* Pt in place of one Al atom 5.7 Å below the Al-terminated NiAl(100) surface: RPBE on rescaled rev-vdW-DF2 geometries (remark: the same calculation in rev-vdW-DF2 missed its lab check on pure metals; the clean slab may be magnetic) substitution energy (Pt taken from solid Pt, Al returned to solid Al) 0.64 eV
* amorphous multicomponent oxide with In, Ga and Zn cations in a mole ratio of 2:1:2, Zn atom (bonded to 4 O; 3.02 Å from the defect) at interstitial H (charge -1; as H on metal; nearest metals Ga at 1.7 Å, In at 1.8 Å, Zn at 3.0 Å, In at 3.0 Å and Zn at 3.1 Å): r²SCAN (remark: not checked against measurements; a learned potential made the glass; usually not the lowest form at this charge; includes a lasting rearrangement of the glass; without the cell's charged background, about 0.2 eV higher per unit of positive charge; with the core hole its sign may differ) initial-state Zn 1s binding-energy shift (relative to its element's mean in the defect-free film) -0.14 eV, initial-state Zn 1s binding-energy shift (relative to the same atom without the defect) 0.00 eV
* zinc-blende InP, phosphorus antisite on the indium site neighboring a phosphorus antisite on the indium site (PIn–PIn), charge +2, Cs symmetry, local vibrational mode: the 4th highest of 12 found about its light atoms, shared by the defect's P and P: r²SCAN (remark: the defect has a further local mode, which wasn't calculated; further local modes may be missing; may depend on the cell's size and k-points) harmonic wavenumber 376 cm-1
* amorphous multicomponent oxide with In, Ga and Zn cations in a mole ratio of 2:3:1, In atom (bonded to 6 O at 2.16 to 2.28 Å), quenched structure 3, no defects: r²SCAN (remark: such values missed their lab check, which had only other elements; a learned potential made the glass; the sign means little, as η is near 1) quadrupole coupling C_Q of ¹¹⁵In 155 MHz, field-gradient asymmetry η 0.99
* interstitial Mo in amorphous ZrO2, averaged over the lowest-energy site in each cell: r2SCAN+rVV10 on r2SCAN geometries (remark: not checked against measurements; a learned potential made the glass; an electronic state is unsure; charge or spin leaves the guest in some cells) transition level above valence band (+2/0) 3.22 eV
* amorphous In-Ga-Zn oxide (In:Ga:Zn = 2:1:3), Zn atom (bonded to 5 O; 3.38 Å from the defect) at an O vacancy holding one H (charge -1; as H on metal; the missing O was bonded to 2 In and 2 Zn; nearest metals Zn at 1.7 Å, In at 1.8 Å, Zn at 2.0 Å, In at 2.4 Å and In at 3.5 Å): r²SCAN (remark: not checked against measurements; a learned potential made the glass; it may ionize in a larger cell; metals trap two of the electrons, and in HSE06 such forms are almost never as stable as charge +1; without the cell's charged background, about 0.2 eV higher per unit of positive charge; with the core hole its sign may differ) initial-state Zn 1s binding-energy shift (relative to its element's mean in the defect-free film) 0.23 eV, initial-state Zn 1s binding-energy shift (relative to the same atom without the defect) 0.14 eV
* wurtzite AlN with Zn on 8.33% of the cation sites and Ti on 8.33% of the cation sites, (0001) film at -1% biaxial strain, one quasi-random Al40Zn4Ti4N48 cell, uniform polarization reversal through the layered hexagonal structure: r2SCAN+rVV10 (remark: this method missed its lab check; real films switch at far lower fields) intrinsic coercive field from the path's steepest slope (forward) 35.9 MV/cm, intrinsic coercive field from the path's steepest slope (backward) 35.1 MV/cm
* 4H-SiC in P6_3mc, nitrogen in an interstitial position (N_i), 4H polytype, -1 charge state, defect concentration 1×10²⁰ cm⁻³, free-carrier scattering neglected, directionally averaged: HSE06 (partly with r2SCAN force constants) + T-matrix and Boltzmann transport (remark: the same calculation in r2SCAN missed its lab check on dopants that give free carriers; the defect's scattering is probably a little low; from a small supercell, whose images affect the defect strongly) lattice thermal conductivity at 300 K (free paths limited by boundaries to 20 nm) 25.9 W/(m K), lattice thermal conductivity at 300 K (free paths limited by boundaries to 100 nm) 55.5 W/(m K), lattice thermal conductivity at 300 K (free paths limited by boundaries to 1000 nm) 92.8 W/(m K)
* amorphous SiO2 with 4.1 OH per nm², band of the skeletal bend at CH bonded to two C and Hf (mixed with the skeletal bend at Hf bonded to five C, N and two O; bend of CH bonded to two C and Hf; 2 modes per cell) at the reacting site before the step O-H* + (O)2Hf(C5H5)(NMe2)* → (O)3Hf(C5H5)* + HNMe2 (earlier: HfCp(NMe2)3 binds at O-H and loses NMe2 as HNMe2, then the grafted group loses NMe2 as HNMe2 to another O-H), 1.5 nm² cell: GGA-PBEsol (remark: not checked against measurements; one small patch, and a learned potential made the glass; rough, from few k-points) infrared intensity (per cell, summed over both in-plane directions) 1.8 km/mol
* clean MgO(100), Cl atom (bonded to Ta, and to Mg of the surface; one of 4 alike) of intact adsorbed TaCl5, adsorbed at a surface density of 0.71 × 10¹⁴ per cm²: r2SCAN ΔSCF on r2SCAN+rVV10 geometries (remark: its lab check passed, but had no case like this; a bond of the surface opens) core-level Cl 2p3/2 binding energy (from the vacuum level of the adsorbate-free surface, calibrated to one measured line) 203.62 eV
* diamond cubic Si, aluminum on a lattice site neighboring carbon in an interstitial position (Al_Si–C_i), total magnetic moment 0 μB for q = +1 and 1 μB for q = 0, metastable configuration at q = 0: DD-r2SCAN (remark: it has rearranged away from the named sites; the same atoms are lower as another defect; from an extrapolated curve; such barriers missed their lab check, and real ones can be far lower) classical capture barrier from the configuration-coordinate curves (electron capture at charge +1) 1.64 eV
* monoclinic ZrO2 in P21/c, F on O's site next to F on O's site, charge +1, spin 1/2, on the O site with 3 Zr at a mean 2.09 Å and the O site with 3 Zr at a mean 2.09 Å, about C1 symmetry, nucleus: Zr with 5 O at 2.11 to 2.20 Å and 2 F at 2.21 Å, with the most spin: DD-PBE0 on HSE06 geometries (remark: hardly checked against measurements for such a metal; the orbital term is left out, and may be large; the isotropic part lacks core polarization) axial ⁹¹Zr hyperfine coupling b (A∥ = a + 2b) -14.0 MHz
* gaseous PtOCl, name: chlorooxoplatinum: binary-encounter-Bethe (BEB) theory on G0W0 levels//ωB97X-D3(BJ) (remark: not checked against measurements; a ground state's spin is unsure; spin-contaminated) total electron-impact ionization cross section at 100 eV 10.4 Å², total electron-impact ionization cross section at 200 eV 8.53 Å², total electron-impact ionization cross section at 500 eV 5.16 Å², total electron-impact ionization cross section at 1000 eV 3.17 Å²
* gaseous FeNi2(acac)3(hfac)4, from the crystal with space group P21, 2 formula units per primitive cell, an ordered model of a disordered crystal: rev-vdW-DF2 dipole moment 9.82 D, mean Fe-O bond length 2.020 Å, mean Ni-O bond length 2.039 Å
* calcium-doped wurtzite ZnS (25% of cation sites), σ = 0, monodomain, single SQS configuration, Zn36Ca12S48: r2SCAN+rVV10 (remark: not checked against measurements) piezoelectric constant e33 0.72 C/m², piezoelectric constant e31 -0.43 C/m², piezoelectric constant e15 -0.25 C/m², piezoelectric constant e31,f of a clamped film -0.76 C/m²
* hydroxylated (0001) face of La2O3 in the hexagonal phase with an areal density of 10.0 OH per nm², band of the antisymmetric La-O stretch of O bonded to Hf and three La (mixed with the Hf-O stretch of OH bonded to Hf and two La; skeletal bend at La bonded to eight O; one mode per cell) at the reacting site before the step O-HfCl3* + H2O → O-HfCl2(OH)* + HCl (earlier: HfCl4 binds at O-H and loses Cl as HCl), A_cell = 1.2 nm²: GGA-PBEsol (remark: one of several forms of this termination) mean length of the stretching bonds 2.488 Å
* Al2 As1 Sb1 in P-4m2, iron in an interstitial position (Fe_i), atomically ordered alloy: r2SCAN+rVV10 distance from the Fe atom to its nearest neighbour, Al (charge +1) 2.65 Å
* hydroxylated monoclinic HfO2(-111), with 2.3 terminal OH and 2.3 bridging OH per nm², Si atom (bonded to 2 H and N, and to 2 O of the surface) of intact adsorbed SiH3(NEt2), coverage 0.76 per nm²: PBEsol ΔSCF on r2SCAN+rVV10 geometries (remark: its lab check passed, but had no case like this) core-level Si 2p3/2 binding energy (from the vacuum level of the adsorbate-free surface, calibrated to one measured line) 106.08 eV
* amorphous Ga2O3, Ga atom (bonded to 4 O; to 5 O without the defect; 2.27 Å from the defect) at an O vacancy holding one H (charge +1; as H on metal; the missing O was bonded to 3 Ga; nearest metals Ga at 1.7 Å, Ga at 2.1 Å, Ga at 2.3 Å, Ga at 3.3 Å and Ga at 3.3 Å): HSE06 on r2SCAN geometries (remark: such values missed their lab check; a learned potential made the glass) quadrupole coupling C_Q of ⁷¹Ga 32.7 MHz
* amorphous multicomponent oxide with In, Ga and Zn cations in a mole ratio of 5:1:6, In atom (bonded to 5 O at 2.03 to 2.52 Å), quenched structure 7, no defects: r²SCAN (remark: such values missed their lab check, which had only other elements; a learned potential made the glass) quadrupole coupling C_Q of ¹¹⁵In 249 MHz, field-gradient asymmetry η 0.62
* Ru(Me-amd)2(CO)2 adsorbed on Ru(10-15) precovered with 5.9 Si per nm², 1.69 nm² cell, Me-amd: N,N'-dimethylacetamidinate: rev-vdW-DF2 (remark: this method missed its lab check on clean surfaces; an adsorbed state may be short-lived) adsorption energy (negative if bound) -2.66 eV
* antipolar orthorhombic (Pbca) Hf0.75Zr0.25O2 doped with 6.25 cat.% Ga, charge-compensated by oxygen vacancies on 1.56% of the O sites, 0 GPa, Hf23Zr7Ga2O63 quasirandom supercell, single configuration: r2SCAN+rVV10 (remark: not checked against measurements) shortest edge of the pseudocubic cell 4.992 Å, middle edge of the pseudocubic cell 5.055 Å, longest edge of the pseudocubic cell 5.209 Å
* rutile SnO2 in P42/mnm, Pd on Sn's site, in its lowest form at each charge: HSEsol (remark: the supercell may bias an open shell's anisotropy; not checked against measurements) lowest principal value of the elastic dipole (positive if it expands the crystal) (charge +1, Fermi level at the valence band top) -7.8 eV, middle principal value of the elastic dipole (positive if it expands the crystal) (charge +1, Fermi level at the valence band top) -7.8 eV, highest principal value of the elastic dipole (positive if it expands the crystal) (charge +1, Fermi level at the valence band top) -4.1 eV
* a Ge vacancy near the interface of HfO2 on Ge(001), 3.2 Å into the Ge from interface 1, the upper (001) face of Ge against HfO2, at a site bonded to 4 Ge: HSE (remark: one site in one model; one charge is only metastable; includes a wider rearrangement of the stack; an unsure charge correction; this method missed its lab check; includes rebonding) vertical level above valence band of Ge (charge 0 to +1) -0.28 eV, relaxation energy after the vertical transition (charge 0 to +1) 1.26 eV, mass-weighted displacement ΔQ between the charge states (+1/0) 24.2 amu^½ Å